Computed values

## GaAl5P4As2 (Cm), neutral As vacancy (next to 2 Al and 2 Ga), 36-atom cell
PBEsol results
remark: doubtful
net spin moment of the cell: 0.242 μB
largest spin moment on one atom: 0.031 μB

## CaIrO3-type magnesium metagermanate, Zn<sub>Ge</sub> defect, 1 out of 6
HLE17 results
net spin moment of the cell: 2.004 μB
largest spin moment on one atom: 0.350 μB